DFT results

compound	space group	case	functional	remark	result
HfCrP (10-10)	P-62m	5.7 Å slab	PBEsol+DMFT	-	largest long-lived d-shell local moment in the paramagnetic state 1.991 μ_B; largest instantaneous d-shell magnetic moment 2.737 μ_B
WRu2Ir	Cmcm	-	PBEsol+DMFT	-	largest long-lived d-shell local moment in the paramagnetic state 0.078 μ_B; largest instantaneous d-shell magnetic moment 1.528 μ_B; quasiparticle mass enhancement 1.103
CrSn4Se8	R-3m	-	PBEsol+DMFT	-	largest long-lived d-shell local moment in the paramagnetic state 3.422 μ_B; largest instantaneous d-shell magnetic moment 3.633 μ_B
orthorhombic perovskite NaCoF3 (100)	-	5.6 Å slab	PBEsol+DMFT	not the ground state	largest long-lived d-shell local moment in the paramagnetic state 2.936 μ_B; largest instantaneous d-shell magnetic moment 2.947 μ_B